Calculated properties

Crystal; Space group; Case; Functional; Remark; E_form [eV per atom]
ordered Y2GaSn1.5Ge0.5; Cm; -; r²SCAN; -; -0.7
ZrMoTe4; Cm; sheet, 1 layer; rVV10; -; -0.3
PdGeS2Se; C2/m; -; LDA; doubtful: it includes the strain energy of another functional's geometry; -0.4
Cu8Pt2Rh; C2/m; -; BEEF-vdW; doubtful: it includes the strain energy of another functional's geometry; 0.0
Zr3SnO8; P-43m; -; AM05; -; -3.0
AlPtNi; Pnma; -; r²SCAN; -; -0.8
Al3CuNi4; P4/mmm; -; PET-OMat-S (machine-learned potential); -; -0.5
IrHf2Si2; P4/mbm; -; r²SCAN; -; -1.0
CoAlIr4Pt6; Amm2; -; r²SCAN+rVV10; "not the ground state; doubtful: it includes the strain energy of another functional's geometry"; -0.1
La4Pt6ZnHgSn8; I-42m; -; PET-MAD-S 1.6 (machine-learned potential); -; -0.9
ordered In0.5Ga0.5Se0.5Te0.5; P63mc; two-dimensional structure, thickness 1 layer; PET-MAD-S 1.6+D3(BJ) (machine-learned potential); -; -0.5
VNbTaN3; P3m1; -; HSE; doubtful: it includes the strain energy of another functional's geometry; -1.3
RuAgF6; P-31c; -; HSE; -; -1.8
RhPt2Ga2; P-3m1; -; LDA; doubtful: it includes the strain energy of another functional's geometry; -0.5
Cd4Zn2SeS3Te2; Cm; -; GGA-PBEsol; -; -0.5
Pt2YMg; P4/mmm; -; PET-MAD-S 1.6 (machine-learned potential); doubtful: it relaxed to a cell whose proportions differ from the given one's by over 8%; -1.1
PbCoIrO6; P-31m; -; LDA; doubtful: it includes the strain energy of another functional's geometry; -1.2
Sn2Pt2NbSc; Pmn21; -; PET-OMat-S+D3(BJ) (machine-learned potential); -; -0.8
Al3In4N7; I-4m2; -; LDA; doubtful: it includes the strain energy of another functional's geometry; -0.8
ordered YAl0.75Ga0.25O3; P-1; -; SCAN; doubtful: it includes the strain energy of another functional's geometry; -3.6
V4ZnAlC2; P-6m2; -; LDA; doubtful: it includes the strain energy of another functional's geometry; -0.5
KBiSSe; R3m; -; r²SCAN+rVV10; -; -1.0
Ga2SbS4; I4/m; -; GGA-PBEsol; -; -0.4
FeTi2; I4/mmm; -; r²SCAN; -; -0.1